Within r²SCAN, an In atom (bonded to 6 O; 3.84 Å from the defect) at an O vacancy (charge +2; the missing O was bonded to 3 In and 1 Zn; nearest metals In at 2.0 Å, Zn at 2.4 Å, In at 2.5 Å, In at 2.6 Å and Zn at 3.2 Å) in indium zinc oxide (amorphous, 2 In per 1 Zn) (remark: such values missed their lab check, which had only other elements; a learned potential made the glass) is found to have a quadrupole coupling constant C_Q of ¹¹⁵In of 177 MHz and an asymmetry parameter η of the electric field gradient tensor of 0.21.
tetragonal SrTiO₃(001) with SrO termination, initially bare, after uptake of 0.8 HCl/nm² (1.21 nm² cell) was studied in HSE06//r2SCAN+rVV10, where its E_VBM − E_vac for the upper half of the slab equals -5.88 eV and its vacuum-referenced CBM projected on the upper half of the slab equals -2.25 eV.
Within r2SCAN+rVV10, the etch step ClF3(g) → ClF2 (on 1 O) + F (on 1 Zr) (ClF3 breaking its Cl-F bond) on ZrO₂(1̄11) (monoclinic, clean surface) (1.33 nm² cell) (remark: not checked against measurements; a barrierless path may exist; other bonds change too) is found to have an activation energy relative to the start of the reaction path of 0.01 eV, an energy of the transition state with respect to the infinitely separated reactants of -1.50 eV, a reverse activation barrier of 0.14 eV and a largest energy rise from any state to a later one on the reaction profile (overall barrier) of 0.01 eV.
Within HSE06 on r2SCAN+rVV10 geometries, GaN:Sr,Ti (25 and 25 cat%, respectively), layered hexagonal structure with the layers fixed flat (stress-free, one quasi-random Ga24Sr12Ti12N48 cell) (remark: not checked against measurements) is found to have a highest occupied level relative to that of the wurtzite phase, aligned at the anions of 0.11 eV and a CBO with respect to the wurtzite phase (anion-aligned, positive if higher than in wurtzite) of -0.47 eV.
Within LAK ΔSCF on r2SCAN geometries, an O atom (neighbours Zn at 1.89 Å (which has 3 O), Zn at 2.06 Å (4 O), Zn at 2.06 Å (4 O), In at 2.25 Å (5 O); 1.57 Å from the defect) at an O vacancy (charge +2; the missing O was bonded to 1 In and 3 Zn; nearest metals Zn at 2.1 Å, Zn at 2.1 Å, In at 2.5 Å, Zn at 2.8 Å and In at 3.3 Å) in indium zinc oxide (amorphous, 1 In per 3 Zn) (remark: not checked against measurements; a learned potential made the glass; without the cell's charged background, about 0.2 eV higher per unit of positive charge) is found to have an O 1s core-level binding energy shift relative to the O average in the defect-free film of 1.20 eV.
The bromine interstitial in cubic AlIr (space group Pm3̄m) (most stable site, Br next to 2 Al and 4 Ir, Br taken from Br2 gas) was studied in r²SCAN (remark: not checked against measurements; the real crystal is probably full of vacancies, unlike this ideal one; the small cell strains the interstitial, raising its energy), where its heat of solution without zero-point correction equals 11.12 eV and its heat of solution with zero-point correction equals 11.16 eV.
a C_3≡Si• defect near the interface of SiO₂ on the polar faces of 4H-SiC (0.8 Å into the 4H-SiC from interface 1, the Si face, (0001), of 4H-SiC against SiO2, total charge 0, reaction: Si-F + H2O → Si-OH + HF) was studied in HSE06 (remark: one path at one site in one model; the bonds that change differ from those named; not checked against measurements), where its EIS − [E(neutral passivated site) + E(H₂O, gas)] equals -0.10 eV, its transition-state energy relative to the isolated neutral passivated site and gas-phase H₂O equals 2.57 eV and its energy of the final state with respect to the neutral passivated site alone and a free H₂O molecule equals 0.29 eV.
Within HSE06 on r2SCAN+rVV10 geometries, bilayer GaSe (parallel, AbbA BccB stacking) (at +4% biaxial strain, sites lettered from the bottom, anions in capitals) (remark: not checked against measurements) is found to have a computed band gap of 1.52 eV.
Within r²SCAN, an ordered alloy with V on 1 of 8 Ti sites in TiN (space group Fm-3m) (neutral Ti7VN8 cell of symmetry Fm-3m, in tension along [100], other stresses relaxed) is found to have an ε_trans along [010] at ε_axial = +15% of -2.1 %, an ε_trans along [010] at ε_axial = +17.5% of -2.4 % and an ε_trans along [010] at ε_axial = +20% of -2.7 %.
a free-standing (011) slab of monoclinic (P21/c) Hf₀.₅Zr₀.₅O₂ with 8 cation layers (Hf and Zr in alternate planes, with 3 NH3 taken up on each face per 38 Å² cell) was studied in r2SCAN+rVV10 (remark: not checked against measurements; sensitive to the arrangement of H), where its layer-averaged bond length for cation layer 7 (layer 1 at the face with the higher vacuum level) equals 2.130 Å and its layer-averaged bond length for cation layer 8 (layer 1 at the face with the higher vacuum level) equals 2.150 Å.
Within HSE06 on r2SCAN geometries, a Ga atom (bonded to 4 O; 3.79 Å from the defect) at an O vacancy (charge +2; the missing O was bonded to 1 In, 1 Ga and 1 Zn; nearest metals Zn at 1.9 Å, In at 2.2 Å, Zn at 2.5 Å, Ga at 3.1 Å and Zn at 3.4 Å) in a-InGaZnO₄ model prepared by cooling at 270 K/ps (remark: such values missed their lab check; a learned potential made the glass; includes a lasting rearrangement of the glass) is found to have a ⁷¹Ga quadrupole coupling C_Q (eQV_zz/h) of 14.4 MHz.
The silicon-silicon pair (Si_B–Si_B) in c-AsB (in its lowest form at each charge) was studied in r²SCAN (remark: not checked against measurements), where its relaxation volume ΔV_rel of the 0 charge state equals 26.1 Å^3, its lowest (most negative or least positive) strain derivative of the formation energy among defect orientations, (001) biaxial tension, q = 0 equals -392 meV/%, its (dE_f/dε_∥)_max over orientations, (001) biaxial strain, tension positive, q = 0 equals -276 meV/%, its minimum ∂E_form/∂ε over orientations, uniaxial tension along [110] with lateral relaxation, charge state 0 equals -195 meV/% and its rate of change of the formation energy with uniaxial-stress tensile strain along [110], q = 0, highest value over orientations equals -76 meV/%.